First-principles data

Ge(110), with one H on each top Ge atom, etch step (*Ge)(*GeH)2GeI + HI(g) → (*GeH)2GeI2 + *GeH (HI breaking the Ge-Ge back bond), 1.36 nm² cell
functional: r2SCAN+rVV10
remark: not checked against measurements
adsorption energy ΔE_ads of the unreacted species (more negative = more strongly bound): -0.20 eV

Al2O3(0001) (α phase) with a fluorinated surface of 5.1 terminal and 5.1 bridging F per square nanometre, etch step *AlF2 + HCl(g) → *AlF2-Cl + H (on 1 O) (HCl splitting its H-Cl bond), in-plane cell area of 1.37 nm²
functional: RPBE//r2SCAN+rVV10
remark: not checked against measurements
adsorption energy ΔE_ads of the unreacted species (more negative = more strongly bound): 0.14 eV
ΔE (separated reactants → product): 0.20 eV

hydroxylated α-cristobalite SiO2(101) with 4.9 single silanols per nm², reaction O-Mn(EtCp)* + H2S → O-Mn(SH)* + EtCpH (co-reactant's ligand exchange; following O-H* + Mn(EtCp)2 → O-Mn(EtCp)* + EtCpH; the grafted Mn is bonded to one O and one OH of the surface), surface supercell of 1.63 nm²
functional: HSE06-D3(BJ)//r2SCAN+rVV10
remark: not checked against measurements
E_ads of the unreacted molecule (negative = bound): -0.56 eV
energy of reaction between isolated reactants and isolated products: 0.17 eV
energy of reaction from isolated reactants to isolated products, at the best site identified: -0.03 eV
energy change from separated reactants to products still adsorbed on the surface: -0.65 eV
desorption energy E_des (gaseous product): 0.82 eV

Si(100)-(2×1), with one OH and one H on each dimer, and every OH on the same side of the row, reaction O-H* + ZrCp(NMe2)3 → O-Zr(C5H5)(NMe2)2* + HNMe2 (first ligand exchange), 1.18 nm² cell
functional: r2SCAN+rVV10
remark: not checked against measurements
binding energy of the reactant to the surface (negative if bound): -1.09 eV
E(separated products) − E(separated reactants): -1.55 eV
energy of reaction ΔEr at the most favourable site studied (reactants and products both separated): -1.79 eV
relative energy of the adsorbed product state before desorption (separated reactants = 0): -1.86 eV
desorption energy of the gaseous byproduct: 0.31 eV

HfF4 in the amorphous phase, ligand transfer F* + In(CH3)3 → CH3* + InF(CH3)2, which hands CH3 to a top Hf atom (originally bonded to 6 F), cell area 1.39 nm²
functional: rev-vdW-DF2//r2SCAN+rVV10
remark: not checked against measurements; one site of one small amorphous model
adsorption energy E_ads prior to reaction, with negative values for exothermic adsorption: -0.96 eV
E_rxn, isolated reactants to isolated products: 0.97 eV
reaction energy with products still adsorbed, relative to the separated reactants: -1.04 eV
desorption energy of the product molecule: 2.01 eV

unpassivated Ta(110) surface, reaction ZnEt2 → ZnEt* + Et* (dissociative adsorption), surface supercell of 1.23 nm²
functional: rev-vdW-DF2//r2SCAN+rVV10
remark: not checked against measurements
E_ads of the unreacted molecule (negative = bound): -1.60 eV
reaction energy ΔE, separated reactants → product: -2.60 eV
energy of the product at the best site found, relative to the separated reactants: -2.68 eV

MgF2(110), ligand transfer F* + Al(C2H5)3 → C2H5* + AlF(C2H5)2, which hands C2H5 to a top Mg atom (originally bonded to 5 F), 1.58 nm² cell
functional: HSE06-D3(BJ)//r2SCAN+rVV10
remark: not checked against measurements
adsorption energy E_ads prior to reaction, with negative values for exothermic adsorption: -1.85 eV
E_rxn, isolated reactants to isolated products: 1.63 eV
reaction energy with products still adsorbed, relative to the separated reactants: -1.11 eV
desorption energy of the product molecule: 2.73 eV
reaction energy ΔE = E(separated products) − E(separated reactants), lowest-energy surface structure found: 1.35 eV

fluorinated (-111) surface of monoclinic ZrO2 with 18.0 F atoms per nm², ligand transfer F* + AlCl(CH3)2 → Cl* + AlF(CH3)2, which hands Cl to a top Zr atom (originally bonded to 5 F and 3 O; already with 1 Cl in place of as many F), cell area 1.33 nm²
functional: ωB97M-V//r2SCAN+rVV10
remark: not checked against measurements; the starting surface has a lower form; the surface is metastable, as it has a lower form
adsorption energy E_ads prior to reaction, with negative values for exothermic adsorption: -1.50 eV
reaction energy with products still adsorbed, relative to the separated reactants: -0.96 eV